Crystal; Symmetry; System; Theory; Remark; Result
PbSnO₂; -; two-dimensional (2D) nanosheet, uniaxial strain εxx = -0.75%, x ∥ shortest lattice vector; r2SCAN; -; "energy relative to the unstrained cell 0.020 meV/atom; uniaxial stress, positive in tension -0.012 N/m"
ScGe2SbTe5; P3m1; -1% biaxial strain in the (0001) plane; rev-vdW-DF2; -; "energy relative to the unstrained cell 1.613 meV/atom; mean in-plane stress, positive in tension -0.858 GPa"
AgInBr2; P-3m1; +4.5% biaxial strain in the (0001) plane, other dimensions held; PBE; -; "energy relative to the unstrained cell 16.98 meV/atom; mean in-plane stress, positive in tension 1.933 GPa"
tetragonal YCoGa₅; P4/mmm, tetragonal; ε_biax = +1.5% in the (001) plane; PET-OMAD-S (machine-learned potential); -; "energy relative to the unstrained cell 4.530 meV/atom; mean in-plane stress, positive in tension 2.567 GPa"
rhombohedral ordered Ta₀.₅Nb₀.₅Fe₂In; R3̄m, rhombohedral; ε_biax = +1.2% in the (0001) plane; revPBE; -; "energy relative to the unstrained cell 4.680 meV/atom; mean in-plane stress, positive in tension 4.073 GPa"
trigonal Ge₂SbAsTe₅; P3m1, trigonal; ε_biax = -0.75% in the (0001) plane; rev-vdW-DF2; -; "energy relative to the unstrained cell 0.851 meV/atom; mean in-plane stress, positive in tension -0.624 GPa"
hexagonal SiO₂; P6₄22, hexagonal; ε_[11̄00] = +0.75%, uniaxial; PET-OMAD-S (machine-learned potential); -; "energy relative to the unstrained cell 0.303 meV/atom; uniaxial stress, positive in tension 0.926 GPa"
In2GeSiO7; Cm; +3.6% biaxial strain in the (001) plane; SevenNet-l3i5 (machine-learned potential); -; "energy relative to the unstrained cell 16.23 meV/atom; mean in-plane stress, positive in tension 5.562 GPa"
trigonal ZnS; P3m1, trigonal; ε_[11̄00] = +0.8%, uniaxial; r2SCAN; -; "energy relative to the unstrained cell 0.354 meV/atom; uniaxial stress, positive in tension 0.851 GPa"
SnGeSi2O8; P1; -0.8% uniaxial strain along [001]; PET-OMat-S (machine-learned potential); -; "energy relative to the unstrained cell 0.335 meV/atom; uniaxial stress, positive in tension -0.745 GPa"
monoclinic Ga₆P₃As₂Sb; Cm, monoclinic; ε_biax = +1% in the (010) plane; PBEsol; -; "energy relative to the unstrained cell 1.984 meV/atom; mean in-plane stress, positive in tension 1.541 GPa"
Mg3PAs; Cmme; -3% biaxial strain in the (100) plane; PET-OMAD-S+D3(BJ) (machine-learned potential); -; "energy relative to the unstrained cell 16.67 meV/atom; mean in-plane stress, positive in tension -4.301 GPa"
rhombohedral Eu₂OTe; R3̄m, rhombohedral; ε_[112̄0] = +0.8%, uniaxial; MACE-MPA-0 (machine-learned potential); -; "energy relative to the unstrained cell 0.158 meV/atom; uniaxial stress, positive in tension 0.255 GPa"
monoclinic ordered Hf₀.₂₅Ti₀.₇₅O₂; C2/m, monoclinic; ε_biax = +1.5% in the (100) plane; GFN1-xTB (tight binding); -; "energy relative to the unstrained cell 3.257 meV/atom; mean in-plane stress, positive in tension 3.584 GPa"
In3GaN3As; P3m1; +2% biaxial strain in the (11-20) plane, other dimensions held; SevenNet-0 (machine-learned potential); doubtful: it relaxed to a cell whose proportions differ from the given one's by over 8%; "energy relative to the unstrained cell 7.199 meV/atom; mean in-plane stress, positive in tension 3.166 GPa"
tetragonal Hf₂PtNiGe₂; P4̄m2, tetragonal; ε_biax = +1% in the (001) plane; PBE; -; "energy relative to the unstrained cell 2.283 meV/atom; mean in-plane stress, positive in tension 2.057 GPa"
MoSe₂; -; two-dimensional (2D) nanosheet, +2% in-plane biaxial strain; Stillinger-Weber (force field); -; "energy relative to the unstrained cell 10.21 meV/atom; mean in-plane stress, positive in tension 2.475 N/m"
monoclinic ordered Sn₀.₃₁₂₅Ge₀.₃₁₂₅Si₀.₃₇₅; Cm, monoclinic; +2.25% biaxial strain in (001), no Poisson relaxation; PBEsol; -; "energy relative to the unstrained cell 10.48 meV/atom; mean in-plane stress, positive in tension 2.920 GPa"
orthorhombic Ag₃Cd; Pnnm, orthorhombic; ε_biax = +0.5% in the (100) plane; PET-OMat-S (machine-learned potential); -; "energy relative to the unstrained cell 0.282 meV/atom; mean in-plane stress, positive in tension 0.481 GPa"
MgHgZn2Te4; P-4m2; -1.5% uniaxial strain along [100]; PET-OMat-S (machine-learned potential); -; "energy relative to the unstrained cell 1.019 meV/atom; uniaxial stress, positive in tension -0.689 GPa"
tetragonal MgY₂Ge₂; P4/mbm, tetragonal; ε_biax = +3% in the (100) plane; SevenNet-0 (machine-learned potential); -; "energy relative to the unstrained cell 11.65 meV/atom; mean in-plane stress, positive in tension 2.717 GPa"
cubic ordered ZnTe₀.₇₅S₀.₂₅; P4̄3m, cubic; -2.4% biaxial strain in (001), no Poisson relaxation; PET-OMAD-S (machine-learned potential); -; "energy relative to the unstrained cell 11.54 meV/atom; mean in-plane stress, positive in tension -3.179 GPa"
orthorhombic BaI2; Pnma; +1.5% uniaxial strain along [100]; PET-OMat-S (machine-learned potential); -; "energy relative to the unstrained cell 0.552 meV/atom; uniaxial stress, positive in tension 0.267 GPa"
tetragonal Ba₂TiSnO₆; P4/mmm, tetragonal; ε_biax = -1.5% in the (001) plane; PBE; -; "energy relative to the unstrained cell 6.282 meV/atom; mean in-plane stress, positive in tension -4.755 GPa"
orthorhombic CdZn₂S₃; Imm2, orthorhombic; +1% biaxial strain in (100), no Poisson relaxation; PBE; -; "energy relative to the unstrained cell 1.671 meV/atom; mean in-plane stress, positive in tension 1.450 GPa"
FeCoPtNi; Pmmm; +1.6% biaxial strain in the (010) plane; EAM (force field); -; "energy relative to the unstrained cell 1.857 meV/atom; mean in-plane stress, positive in tension 1.441 GPa"
hexagonal InTe; P6̄m2, hexagonal; ε_biax = +1.5% in the (0001) plane; LDA; -; "energy relative to the unstrained cell 2.231 meV/atom; mean in-plane stress, positive in tension 0.768 GPa"
orthorhombic ordered Sn₀.₅Si₀.₂₅Ge₀.₂₅O₂; Immm, orthorhombic; -2.25% biaxial strain in (001), no Poisson relaxation; PET-MAD-S 1.6 (machine-learned potential); -; "energy relative to the unstrained cell 25.45 meV/atom; mean in-plane stress, positive in tension -18.63 GPa"
rhombohedral TlGaSeTe; R3m, rhombohedral; sheared by +2.4% between the [11̄00] and [0001] axes; optB88-vdW; doubtful: it includes the strain energy of another functional's geometry; energy relative to the unstrained cell 0.897 meV/atom
monoclinic ordered Ga₀.₂₅Al₀.₇₅N; Pm, monoclinic; ε_biax = +2% in the (010) plane; MACE-MPA-0+D3(BJ) (machine-learned potential); -; "energy relative to the unstrained cell 9.657 meV/atom; mean in-plane stress, positive in tension 7.268 GPa"
SnSiGe2; R-3m; +1.5% biaxial strain in the (0001) plane; GFN1-xTB (tight binding); -; "energy relative to the unstrained cell 3.528 meV/atom; mean in-plane stress, positive in tension 1.456 GPa"
monoclinic ordered In₀.₂₅Ga₀.₂₅Al₀.₅N; Pm, monoclinic; +2.4% biaxial strain in (010), no Poisson relaxation; PET-MAD-S 1.6 (machine-learned potential); -; "energy relative to the unstrained cell 18.67 meV/atom; mean in-plane stress, positive in tension 10.02 GPa"